Simulation summary

- single Ir adatom at a B-type step on Ir(111) with Ti in every other edge site: r²SCAN+rVV10 (remark: this method missed its lab check on barriers; the adatom is metastable, as it's lower once it enters or rearranges the surface; the added element's arrangement is assumed) hop barrier on the terrace at the top of the step 0.387 eV, diffusion barrier for hopping along the lower step edge 0.885 eV, hopping barrier for interlayer transport down the step, measured from the upper-edge site 0.638 eV, Ehrlich–Schwoebel barrier for hopping (step-descent saddle energy minus terrace saddle energy) -0.226 eV
- single Cu adatom at a close-packed step of Rh(100): RPBE (remark: the same calculation in r2SCAN+rVV10 missed its lab check on barriers) hop barrier on the terrace at the top of the step 0.551 eV, diffusion barrier for hopping along the lower step edge 0.427 eV, hopping barrier for interlayer transport down the step, measured from the upper-edge site 0.733 eV, Ehrlich–Schwoebel barrier for hopping (step-descent saddle energy minus terrace saddle energy) 0.210 eV, downhill exchange barrier at the step, from the upper edge 1.259 eV, additional step-edge barrier for exchange descent, taken as descent saddle energy minus terrace saddle energy 0.736 eV
- single Ru adatom at a B step (with a triangular microfacet) of Ru(0001), with Ge in every third edge site: r²SCAN+rVV10 (remark: this method missed its lab check on barriers; the adatom is metastable, as it's lower once it enters or rearranges the surface; the program warned about an electronic state; functionals disagree on its spin; the slab's magnetism may be an artefact; the added element's arrangement is assumed) hop barrier on the terrace at the top of the step 0.636 eV, diffusion barrier for hopping along the lower step edge 0.719 eV, hopping barrier for interlayer transport down the step, measured from the upper-edge site 0.560 eV, Ehrlich–Schwoebel barrier for hopping (step-descent saddle energy minus terrace saddle energy) 0.410 eV, downhill exchange barrier at the step, from the upper edge 0.068 eV, additional step-edge barrier for exchange descent, taken as descent saddle energy minus terrace saddle energy -0.082 eV
- single Cu adatom at a B-type step on Cu(111) with Ge in every other edge site: RPBE (remark: the same calculation in r2SCAN+rVV10 missed its lab check on barriers; the added element's arrangement is assumed) hop barrier on the terrace at the top of the step 0.102 eV, diffusion barrier for hopping along the lower step edge 0.343 eV, hopping barrier for interlayer transport down the step, measured from the upper-edge site 0.308 eV, Ehrlich–Schwoebel barrier for hopping (step-descent saddle energy minus terrace saddle energy) 0.399 eV, downhill exchange barrier at the step, from the upper edge 0.087 eV, additional step-edge barrier for exchange descent, taken as descent saddle energy minus terrace saddle energy 0.177 eV
- a single Mo adatom at a close-packed step, with Co in every second site of its edge, of Mo(110): DFT-PBEsol (remark: the same calculation in r2SCAN+rVV10 missed its lab check on barriers; the added element's arrangement is assumed) hop barrier on the terrace at the top of the step 0.700 eV, diffusion barrier for hopping along the lower step edge 0.677 eV, downhill exchange barrier at the step, from the upper edge 0.325 eV, additional step-edge barrier for exchange descent, taken as descent saddle energy minus terrace saddle energy 0.030 eV
- a single Cu adatom at an A step (with a square microfacet) of Al(111): r²SCAN+rVV10 (remark: this method missed its lab check on barriers) hop barrier on the terrace at the top of the step 0.043 eV, diffusion barrier for hopping along the lower step edge 0.613 eV, hopping barrier for interlayer transport down the step, measured from the upper-edge site 0.361 eV, Ehrlich–Schwoebel barrier for hopping (step-descent saddle energy minus terrace saddle energy) 0.238 eV, downhill exchange barrier at the step, from the upper edge 0.004 eV, additional step-edge barrier for exchange descent, taken as descent saddle energy minus terrace saddle energy -0.119 eV